Calculated properties

At the HSE06 level, AsHgIZn (Pna2_1, no. 33) shows a calculated direct band gap of 2.71 eV. According to r2SCAN, Cu2Nd14P6S7 (R-3m, no. 166) (remark: 4f moments left out) has a magnetization M of 0.00 Bohr magnetons per atom. According to r2SCAN, BaIrMgO6Sr (F-43m, no. 216) has a cell volume per atom of 12.7 Å3/atom. According to r2SCAN+rVV10, Ge2Te5Zn3 (Cm, no. 8) has a magnetization M of 0.00 Bohr magnetons per atom. At the r2SCAN+rVV10 level, the (114) surface plane of AgGeInSe4 (I-4, no. 82) shows a surface formation energy of 0.62 J m⁻². According to r2SCAN's bands fitted to HSE06's (with spin-orbit coupling), AuGaSe2 (Ibam) (temperature: 600, bands: hse06, carriers: holes, doping: 19) has a bandgap of the input band structure (HSE06 with SOC) of 0.96 eV. According to r2SCAN, As2GaY (Pna2_1, no. 33) has a magnetization M of 0.00 Bohr magnetons per atom. At the Boltzmann equation in r2SCAN level, ZnGeTeO6 (P312) shows a wave-like tunneling fraction of the lattice thermal conductivity at 300 K from the Boltzmann transport equation with r2SCAN of 3.19 %, a highest-to-lowest directional ratio of lattice thermal conductivity κl at 300 K obtained by solving the BTE with r2SCAN force constants of 1.63, a lattice thermal conductivity along the least conductive direction at 300 K (BTE, r2SCAN) of 5.48 W/mK, a mean fractional phonon linewidth at T = 300 K from r²SCAN Boltzmann transport calculations of 1.55 %, a BTE-calculated mean phonon thermal conductivity κph at 300 K using the r²SCAN functional of 7.78 W/mK and a direction-averaged κL (r2SCAN, 300 K, 20 nm grains) of 3.6 W/mK. At the r2SCAN level, the (010) surface plane of Rh5Si3 (Pbam, no. 55) shows a surface formation energy of 2.04 J m⁻². At the r2SCAN level, the (211) surface plane of ordered Mg0.25Cd0.75 (Pm-3m, no. 221) shows a surface formation energy of 0.59 J m⁻². At the r2SCAN+U level, CdCu2O6W (Pbca, no. 61) shows a bulk modulus B0 of 101 GPa. At the r2SCAN+rVV10 level, Sb2Zn (P4_12_12, no. 92) shows a rigidity modulus of 24 GPa and a Young's modulus of 63 GPa.